ZnSnCl6 (P3); PBEsol; average electron effective mass 0.68 m0
ordered Cd₀.₇₅Hg₀.₂₅Te (Fmm2); r2SCAN; average electron effective mass 0.06 m0
Li4Si2S5O (Cm); mBJ (remark: doubtful); average electron effective mass 0.81 m0
HfK₂Li₂S₄ (C2/m), [010], [001] shear strain component = +1.12%; PBEsol (remark: doubtful); average electron effective mass 0.48 m0
AuO₂Sr (C2/m); HSE06; average electron effective mass 0.54 m0
Mg₃Pb₅S₈ (R3m), constrained to the Mg₃Cd₅S₈ lattice; r2SCAN; average electron effective mass 0.57 m0
C₆H₁₄P₄O₄Te₂ (P-1); mBJ; average electron effective mass 0.91 m0
Pb2Mg2SSe3 (P4mm); WC; average electron effective mass 0.56 m0